DFT results

With ωB97M-V//r2SCAN+rVV10, we obtain for the reaction O-HfI3* + H2O + H2O → O-HfI2(OH)* + HI + H2O (co-reactant's ligand exchange; following O-H* + HfI4 → O-HfI3* + HI; the grafted Hf is bonded to one O and one OH of the surface) on α-cristobalite SiO2(101) terminated by 4.9 non-geminal single silanol groups per nm² (lateral cell area of 1.63 nm²) (remark: not checked against measurements) a co-adsorption energy of both molecules before reaction (negative if bound) of -1.77 eV and a reaction energy (from the separated reactants to the separated products) of 0.07 eV.
Calculations on the etch step (*Si)2SiF2 + HF(g) + H2O(g) → (*Si)SiF3 + *SiH + H2O(g) (HF breaking the Si-Si back bond, with H2O as the proton's relay; once the site has reacted with 1 HF) on H-covered Si0.5Ge0.5(100) surface (2×1, 1 H on each dimer atom) (Si site, nearest neighbors before the step: F 1.60 Å, F 1.61 Å, Si 2.34 Å, Si 2.35 Å, bond broken: 2.35 Å, cell area: 1.22 nm²) with HSE06-D3(BJ)//r2SCAN+rVV10 with a CCSD(T) cluster correction (remark: not checked against measurements; one random arrangement of the alloy) yield a co-adsorption energy of both molecules before reaction (negative if bound) of -0.69 eV, a reaction energy (from the separated reactants to the separated products) of -1.27 eV, a reaction energy (from the separated reactants to the adsorbed products, before desorption) of -1.38 eV and a desorption energy of the gaseous product of 0.11 eV.